Calculated properties

crystal & space group & system & theory & remark & result \\
\hline
orthorhombic ordered In$_{0.2}$Al$_{0.8}$P & Imm2 & +2.25% shear, axes [100] and [001] & r2SCAN & - & E(ε) − E(0) 2.092 meV per atom; tangential stress 1.388 GPa \\
Ta2W3Mo4 & P-3m1 & - & BEEF-vdW & doubtful & density of states within about 0.2 eV of the Fermi energy 0.409 states/eV per atom \\
tetragonal Li$_{2}$LaAlO$_{4}$ & I$\bar{4}$2m & - & WC & doubtful: it includes the strain energy of another functional's geometry & heat of formation -2.95 eV atom⁻¹ \\
Pt2AuZn3 & P4/mmm & at 1.5 GPa & PBEsol & - & lowest Γ-point phonon frequency excluding acoustic modes (imaginary reported as negative) 48.17 cm^-1 \\
tetragonal Ba$_{3}$Hf$_{2}$O$_{7}$ & I4/mmm & +0.75% (100) biaxial strain & evGW0@r²SCAN & - & calculated smallest direct gap 5.185 eV \\
tetragonal Ba$_{4}$ZnAl & P4/mmm & - & PET-OMat-S (machine-learned potential) & - & lowest Γ-point phonon frequency excluding acoustic modes (imaginary reported as negative) 23.01 cm^-1 \\
tetragonal SrCa$_{2}$Ga$_{3}$ & P4/mmm & - & r²SCAN+SOC & doubtful & density of states within about 0.2 eV of the Fermi energy 0.524 states/eV per atom \\
Ga2AlNAs2 & Cm & - & r²SCAN+rVV10 & - & calculated E$_{g}$ 0.00 eV \\
rhombohedral Ti$_{3}$RuCN$_{3}$ & R3m & keeping the Ti$_{3}$NbCN$_{3}$ lattice & HSE06 & - & calculated E$_{g}$ 0.00 eV \\
monoclinic SnHg$_{4}$S$_{2}$Te$_{3}$ & Cm & - & r²SCAN-L & - & density of states within about 0.2 eV of the Fermi energy 0.148 states/eV per atom \\
rhombohedral SrAsH & R3m & - & PBEsol on HSE06 bands with spin–orbit coupling & - & directionally averaged electron mobility at 300 K 64.64 cm² V⁻¹ s⁻¹; electron mobility perpendicular to the c axis at 300 K 60.66 cm² V⁻¹ s⁻¹; c-axis component of the electron mobility tensor at 300 K 72.61 cm² V⁻¹ s⁻¹; p-type carrier mobility at 300 K (orientational average) 111.2 cm² V⁻¹ s⁻¹; basal-plane μ$_{p}$ at 300 K 126.4 cm² V⁻¹ s⁻¹; μ$_{h}$,c (300 K) 80.60 cm² V⁻¹ s⁻¹ \\
trigonal Mo$_{2}$Al & P$\bar{3}$m1 & - & HSE06 & - & density of states within about 0.2 eV of the Fermi energy 0.379 states/eV per atom; Fermi velocity averaged over the Fermi surface 7.314 10⁵ m/s; G$_{VRH}$ 103.2 GPa; VRH-averaged elastic modulus E 268.5 GPa; C11 399.3 GPa; C12 178.6 GPa \\
tetragonal PtZn$_{2}$Ga & P4/mmm & - & HSE06 & - & calculated E$_{g}$ 0.00 eV \\
orthorhombic NaCuSe & Cmcm & pressurized to 8 GPa & r2SCAN & - & unit-cell parameter a 5.472 Å; b 7.086 Å; length of lattice vector c 5.503 Å; crystallographic density D$_{x}$ 5.152 g/cc; mean nearest-neighbor separation 2.428 Å; d$_{min}$(Se–first shell) 2.258 Å \\
trigonal Na$_{2}$TeF$_{6}$ & P$\bar{3}$1m & - & TASK & - & conduction-band effective mass 1.79 m₀ \\
orthorhombic Pb$_{2}$Sn$_{2}$S$_{3}$Te & Pmmm & - & r2SCAN & - & crystallographic density D$_{x}$ 6.584 g/cc; mean nearest-neighbor separation 2.963 Å; unit-cell parameter a 4.251 Å; b 6.114 Å; length of lattice vector c 8.495 Å; average distance between S and its 6 nearest neighbours 2.997 Å \\